{"compound": "ScAl", "space_group": "Pm-3m, no. 221", "system": "vacancy-mediated migration of yttrium, starting from Y_Al + V_Al, lowest-energy pair with Y moved to the Sc site", "method": "PBEsol on r2SCAN geometries", "remark": "the same calculation in r2SCAN missed its lab check; the whole cell distorts, so it may depend on the cell's size; an upper bound", "activation energy of diffusion at a fixed vacancy concentration [eV]": 2.41}
{"compound": "Al₂O₃ on (0001) GaN", "system": "N atom (bonded to 4 Ga at 1.89 to 1.96 Å; 3.4 Å from the defect's centre; 1.6 Å into the GaN from the interface at the Ga face (0001) of GaN) at an N vacancy with added F (charge 0; 0.4 Å into the GaN from the interface at the Ga face (0001) of GaN) in a stack", "method": "HSE06", "remark": "one small model of the interface; the glass has partly ordered", "intrinsic-atomic-orbital (IAO) charge of N (ground state) [e]": -0.86}
{"compound": "α-alumina", "space_group": "R-3c, no. 167", "system": "calcium-hafnium pair (CaAl–HfAl), charge -1, spin 1/2, about C3 symmetry, nucleus: O with 2 Al at 1.81 to 1.82 Å, 1 Hf at 2.13 Å and 1 Ca at 2.29 Å, 2.13 Å from the atom with the most spin, mean of 3 alike", "method": "DD-PBE0 on HSE06 geometries", "isotropic ¹⁷O hyperfine coupling a [MHz]": -3.79, "axial ¹⁷O hyperfine coupling b (A∥ = a + 2b) [MHz]": -2.89, "quadrupole coupling eQVzz/h of ¹⁷O [MHz]": -3.43, "net spin on the atom (in its Voronoi cell) [electrons]": 0.035}
{"compound": "ZrO₂(-111) (monoclinic, clean surface)", "system": "ordered monolayer of the carboxylic acid C7H5F9O2 (R-COOH → RCOO* + H*, R = 1H,1H,2H,2H-perfluorohexyl, H* on a surface anion), Γ = 2.25 molecules nm⁻², 1/cell", "method": "r2SCAN+rVV10 on rev-vdW-DF2 geometries", "remark": "not checked against measurements", "reaction energy per molecule (from the uncoated surface and the gas, negative if favourable) [eV]": -3.11}
{"compound": "WN", "space_group": "Pm-3m", "system": "Ar trapped at a vacancy of W", "method": "r²SCAN", "remark": "not checked against measurements; the lowest interstitial has a host atom off its site, which may take a high barrier to reach; in the undisturbed crystal it would dissolve less, bind to vacancies much more strongly and perhaps move faster; the small cell strains the interstitial, raising its energy", "log10 of the vacancies per host atom needed to trap half of the Ar (100 °C)": -78.3, "log10 of the vacancies per host atom needed to trap half of the Ar (400 °C)": -43.5, "log10 of the vacancies per host atom needed to trap half of the Ar (800 °C)": -27.3}
{"compound": "clean NiSi(010) surface (indexed in Pnma with b as the shortest axis)", "system": "C atom (bonded to 2 H, O and C; one of 4 alike) of intact adsorbed Si(OEt)4, adsorbate coverage of 0.44 per nm²", "method": "RPBE ΔSCF on r2SCAN+rVV10 geometries", "remark": "its lab check passed, but had no case like this; the thin slab distorts; the surface is metastable, as it has a lower form", "core-level C 1s binding energy (from the Fermi level, calibrated to one measured line) [eV]": 287.26}
{"compound": "polar orthorhombic (Pca21) Hf₀.₂₅Zr₀.₇₅O₂ with Ti on 3.12% of the cation sites", "system": "stress-free, single Zr₂₄Hf₇TiO₆₄ special quasirandom structure, collective polarization reversal through the nonpolar tetragonal intermediate", "method": "HSE06 on r2SCAN+rVV10 geometries", "theoretical band gap (at the transition state) [eV]": 4.98}
{"compound": "one Pt atom on free-standing monolayer 1T-HfSe2 with one Se vacancy in the upper face", "method": "RPBE on r2SCAN+rVV10 geometries", "remark": "the same calculation in r2SCAN+rVV10 missed its lab check", "energy relative to an adatom on the pristine sheet (at the transition state for passing through) [eV]": -0.23}
{"compound": "interstitial H in amorphous In-Ti oxide (In:Ti = 5:1)", "system": "155-atom sample no. 4, Fermi level at the conduction band minimum, against ½H2", "method": "DD-PBE0", "remark": "a learned potential made the glass; not checked against measurements; includes a lasting rearrangement of the glass", "formation energy at the most stable site (charge -1, as a hydroxyl beside two trapped electrons) [eV]": -0.09}
{"compound": "CoAl (cobalt aluminide)", "space_group": "Pm-3m, no. 221", "system": "under uniaxial strain perpendicular to (100), in-plane lattice parameters fixed", "method": "r²SCAN", "remark": "run without spin, though a magnetic state lies lower at the highest stress; past the first instability in r2SCAN", "distance between the Co-Co neighbours that the load stretches most (at 30% tensile strain) [Å]": 3.666, "distance between the Co-Co neighbours that the load stretches most (at 33% tensile strain) [Å]": 3.750, "distance between the Co-Co neighbours that the load stretches most (at 36% tensile strain) [Å]": 3.835, "distance between the Co-Co neighbours that the load stretches most (at 39% tensile strain) [Å]": 3.919, "distance between the Co-Co neighbours that the load stretches most (at 42% tensile strain) [Å]": 4.004, "distance between the Co-Co neighbours that the load stretches most (at 45% tensile strain) [Å]": 4.089}
{"compound": "amorphous In-Zn oxide (In:Zn = 5:1)", "system": "O atom (bonded to 3 In; 1.79 Å from the defect) at interstitial H (charge +1; as a hydroxyl; nearest metals Zn at 2.4 Å, In at 2.6 Å, In at 2.7 Å, In at 3.0 Å and In at 3.1 Å)", "method": "r²SCAN", "remark": "not checked against measurements; a learned potential made the glass; without the cell's charged background, about 0.2 eV higher per unit of positive charge; with the core hole its sign may differ", "initial-state O 1s binding-energy shift (relative to its element's mean in the defect-free film) [eV]": -0.15, "initial-state O 1s binding-energy shift (relative to the same atom without the defect) [eV]": 0.30}
{"compound": "hydroxylated monoclinic HfO₂(-111) surface (2.3 terminal OH/nm², 2.3 bridging OH/nm²)", "system": "N atom (bonded to 2 C and Sn; N-C 1.44 to 1.45 Å, N-Sn 2.07 Å) of intact adsorbed Sn(NMe2)4, adsorbate coverage of 0.76 per nm²", "method": "PBEsol ΔSCF on r2SCAN+rVV10 geometries", "remark": "not checked against measurements; at best metastable, as a reacted form is lower", "core-level N 1s binding-energy shift (relative to N bonded to 2 C and Sn in gaseous Sn(NMe2)4) [eV]": -0.59}
{"compound": "aqueous-phase ligand substitution ([Cu(H₂O)₄]⁺ + C₆H₁₈N₄ → [Cu(C₆H₁₈N₄)]⁺ + 4 H₂O)", "system": "ligand, in any protonation state: triethylenetetramine", "method": "PBE0-D3(BJ)/SMD//B3LYP-D4 with 12 explicit outer waters", "remark": "the same calculation in ωB97M-V/SMD missed its lab check; the method's mean absolute error on like measurements is 3.3 log units", "log10 of the binding constant at 25 °C": 15.3}
{"compound": "Cu (copper)", "space_group": "Fm-3m, no. 225", "system": "(100) cleavage with P replacing Cu atoms at the fracture plane, P coverage 3.92 atoms nm⁻² or 1 per 4 primitive 1×1 cells, no net cell charge, cleavage through a 1.79 Å interlayer gap, P on the relaxed free surface after separation", "method": "r²SCAN", "work function (of the face with P) [eV]": 4.39}
{"compound": "Hf₀.₅Zr₀.₅O₂ (orthorhombic, (100) orientation) on SiO₂ (amorphous)", "system": "O atom (bonded to 2 Hf at 2.12 to 2.19 Å and 2 Zr at 2.14 to 2.29 Å; 2.4 Å from the defect's centre; 5.1 Å into the orthorhombic Hf0.5Zr0.5O2 from the interface) at an O vacancy (charge 0; 5.9 Å into the orthorhombic Hf0.5Zr0.5O2 from the interface) in a stack", "method": "HSE06 ΔSCF", "remark": "atoms' shifts narrowly missed their lab check; one small model of the interface; the alloy is an ordered stand-in", "core-level O 1s binding-energy shift (relative to the same atom without the defect) [eV]": 0.03}
{"compound": "beta-gallium oxide", "system": "carbon-magnesium pair (CO–MgGa), charge +2, spin 1/2, on the O site with 3 Ga at a mean 1.91 Å and the Ga site with 6 O at a mean 2.00 Å, about C1 symmetry, nucleus: C with 2 O at 1.37 to 1.40 Å and 1 Ga at 2.01 Å, part of the defect and with the most spin", "method": "HSE06", "isotropic ¹³C hyperfine coupling a [MHz]": 130, "axial ¹³C hyperfine coupling b (A∥ = a + 2b) [MHz]": 69.9, "net spin on the atom (in its Voronoi cell) [electrons]": 0.654, "net s spin on the atom (in its PAW sphere) [electrons]": 0.030, "net p spin on the atom (in its PAW sphere) [electrons]": 0.357}
{"compound": "rhombohedral LaAlO3", "space_group": "R-3c", "system": "vanadium (V, which isn't a vacancy) on Al's site", "method": "DD-RSH-CAM", "remark": "this method missed its lab check", "highest stable charge [e]": 2, "lowest stable charge [e]": -1}
{"compound": "RuCl₄/Al-terminated RuAl(100) with an H precoverage of 16.7 nm⁻²", "system": "A = 1.07 nm²", "method": "RPBE//rev-vdW-DF2", "remark": "the same calculation in rev-vdW-DF2 missed its lab check on clean surfaces; the layer rearranges into a higher form than its reference, and a lower one may exist; it may split as it lands", "adsorption energy (negative if bound) [eV]": -5.19, "change in adsorption energy from the clean surface (positive if weaker) [eV]": 0.31}
{"compound": "bare rutile-phase TiO₂(110) slab", "system": "reaction Ti(OiPr)3* + iPrOH(g) → Ti(OiPr)4* + H* (on O) at a top Ti atom (originally bonded to 5 O), cell area 1.15 nm²", "method": "rev-vdW-DF2//r2SCAN+rVV10", "remark": "not checked against measurements; a state may be metastable; crowded by its periodic images; sensitive to the slab's thickness", "reaction energy of the ligand's uptake [eV]": -0.36}
{"compound": "BN (boron nitride)", "space_group": "F-43m, no. 216", "system": "carbon-silicon pair (CB–SiB), charge +1, spin 1/2, about Cs symmetry, nucleus: B with 4 N at 1.54 to 1.60 Å, 2.59 Å from the atom with the most spin, mean of 2 alike", "method": "HSE06", "remark": "this charge is never the stable one; in a test radical the isotropic part was over 25% off the all-electron value", "principal ¹¹B hyperfine value (smallest in size) [MHz]": 3.37, "principal ¹¹B hyperfine value (middle in size) [MHz]": 4.15, "principal ¹¹B hyperfine value (largest in size) [MHz]": 7.54, "core-polarization part of the isotropic ¹¹B hyperfine coupling [MHz]": -0.88}
{"compound": "pristine platinum (111) substrate", "system": "surface Pt atom (bonded to 9 Pt, and to W of the adsorbate; 0.1 Å above the adsorbate-free surface's top heavy atom; one of 3 alike) beside the adsorbed product of the step WCl5 → WCl4* + Cl*, adsorbate coverage of 0.94 per nm²", "method": "PBEsol ΔSCF on r2SCAN+rVV10 geometries", "remark": "its lab check passed, but had no case like this; the program warned about the relaxation's electronic state; the product may have lower forms", "core-level Pt 4f7/2 binding energy (from the Fermi level, calibrated to one measured line) [eV]": 71.26, "core-level Pt 4f7/2 binding-energy shift (relative to the substrate's own line) [eV]": 0.20}
{"compound": "amorphous In-Zn oxide (In:Zn = 1:2)", "system": "O atom (neighbours Zn at 2.04 Å (which has 4 O), In at 2.06 Å (4 O), In at 2.13 Å (4 O); 1.87 Å from the defect) at an O vacancy (charge +2; the missing O was bonded to 4 In; nearest metals In at 2.1 Å, In at 2.2 Å, In at 2.4 Å, In at 2.8 Å and Zn at 3.0 Å), 1 eV broadening, energy scale calibrated to ZnO's measured peak", "method": "r2SCAN with half a core hole", "remark": "such values missed their lab check; a learned potential made the glass; includes a lasting rearrangement of the glass", "onset of the O K-edge absorption (where the cross-section reaches 0.25 Mb) [eV]": 530.88, "centroid of the O K-edge absorption (over 528 to 548 eV) [eV]": 538.32, "peak energy of the O K-edge absorption (1st of 2 peaks) [eV]": 532.4, "peak energy of the O K-edge absorption (2nd of 2 peaks) [eV]": 537.3}
{"compound": "TiSi (titanium monosilicide)", "space_group": "Pnma, no. 62", "system": "rearranged defect that replaces one Ti with B", "method": "RPBE", "remark": "not checked against measurements", "formation energy relative to that of interstitial B next to a vacancy of Ti [eV]": -0.31}
{"compound": "Bi monomer on Au(100)", "method": "r2SCAN+rVV10", "distance to the nearest Au atom (at the easiest hop's saddle) [Å]": 2.63, "height above the clean surface's outermost atom (at the easiest hop's saddle) [Å]": 2.02, "Bader charge (at the easiest hop's saddle) [e]": 0.54, "magnitude of its Hirshfeld spin moment (at the easiest hop's saddle) [μB]": 0.00}
{"compound": "Bi atom occupying an Ta site in amorphous Ta₅₀N₃₂O₁₈", "system": "mean across local environments, one per site", "method": "r²SCAN", "remark": "not checked against measurements; a learned potential made the glass; some hops end in hardly any well; only 2 sites gave a value; sites were chosen for an easy hop of the host's atom", "barrier to hop into a neighbouring Ta vacancy [eV]": 1.07}
{"compound": "MgO", "space_group": "Fm-3m", "system": "B on Mg's site next to a vacancy of Mg, charge 0, spin 1/2, about Cs symmetry, nucleus: Mg with 6 O at 2.03 to 2.14 Å, 2.14 Å from the atom with the most spin, mean of 2 alike, the higher in isotropic coupling's size of 2 such", "method": "HSE06", "remark": "HSE06, which gave the structure, may spread the hole too far; the isotropic part lacks core polarization", "isotropic ²⁵Mg hyperfine coupling a [MHz]": 2.26, "axial ²⁵Mg hyperfine coupling b (A∥ = a + 2b) [MHz]": -0.23}
{"compound": "non-crystalline Si₃N₄ with surface concentrations [NH₂] = 4.3 nm⁻² and [NH] = 4.3 nm⁻²", "system": "etch step (*N)2(*NH)Si(NH2) + HF(g) + NH3(g) → (*N)2(*NH)SiF + NH3(g) + NH3(g) (HF replacing NH2, with NH3 as the proton's relay), initial d(Si-N) = 1.71, 1.71, 1.81, 1.85 Å at the reacting Si, 1.71 Å bond broken, cell area 1.16 nm²", "method": "HSE06-D3(BJ)//r2SCAN+rVV10", "remark": "not checked against measurements; a proton is already shared or passed in the adsorbed state; one patch of a glass that a learned potential made; one site of one small amorphous model; the surface is metastable, as it has a lower form", "co-adsorption energy of both molecules before reaction (negative if bound) [eV]": -1.60}
{"compound": "gaseous As(NH2)(OtBu)2", "system": "name: aminobis(tert-butoxy)arsine", "method": "ωB97M-V without VV10//ωB97X-D3(BJ)", "dipole moment [D]": 1.14}
{"compound": "wurtzite aluminum nitride", "system": "rhenium atom occupying an aluminum lattice site (ReAl), charge +4, atom: Al with 4 N at 1.85 to 2.07 Å, 3.2 Å from the defect", "method": "HSE06 ΔSCF on r2SCAN geometries", "remark": "such values missed their lab check, which had only other elements", "core-level Al 2p binding-energy shift (relative to the perfect crystal) [eV]": 2.22}
{"compound": "Ti₃SiC₂ (titanium silicon carbide)", "space_group": "P6₃/mmc, no. 194", "system": "vacancy-mediated migration of iridium, occupying the Si lattice site, associated with a missing Si atom", "method": "optB86b-vdW on r2SCAN geometries", "remark": "the same calculation in r2SCAN missed its lab check; diffusion in real samples may be far faster", "activation energy of diffusion with equilibrium vacancies (against bulk Si) [eV]": 2.95}
{"compound": "In-Ga-Zn oxide (amorphous, 2:3:1 metal atomic ratio)", "system": "In atom (neighbours O at 2.12, 2.15, 2.15 and 2.30 Å; H at 1.82 Å; nearest metal Zn at 3.04 Å; 1.82 Å from the defect) at interstitial H (charge -1; as H on metal; nearest metals In at 1.8 Å, Ga at 1.9 Å, In at 2.5 Å, Zn at 2.6 Å and In at 3.2 Å)", "method": "r²SCAN", "remark": "not checked against measurements; a learned potential made the glass; usually not the lowest form at this charge; without the cell's charged background, about 0.2 eV higher per unit of positive charge; with the core hole its sign may differ", "initial-state In 1s binding-energy shift (relative to its element's mean in the defect-free film) [eV]": 0.81, "initial-state In 1s binding-energy shift (relative to the same atom without the defect) [eV]": 0.32}
{"compound": "reaction Ru(PhEt)(chd)* → Ru(cyclo[CH2CHCHCHCHCH])(PhEt)* + H* on Ru(10-15) precovered with 11.8 H per nm²", "system": "1.69 nm² cell, PhEt: ethylbenzene, chd: 1,3-cyclohexadiene", "method": "r2SCAN+rVV10//rev-vdW-DF2", "remark": "the same calculation in rev-vdW-DF2 missed its lab check on clean surfaces' barriers; the barrier may be too low, as DFT didn't follow the whole path", "energy of the transition state less that on the clean surface, both relative to the gas [eV]": 1.83}